r2SCAN+rVV10 gives aniline adsorbed on hydroxylated bixbyite Y2O3(111), with 3.1 bridging OH per nm² (molecular adsorbate, areal density 0.52 nm⁻²) (remark: a bond of the surface opens) a shortest bond from adsorbate N to surface Y of 2.56 Å, a shortest hydrogen bond (N-H···O, from the adsorbate's H to the acceptor) of 1.75 Å and a largest change in N-H bond length on adsorption of 0.030 Å.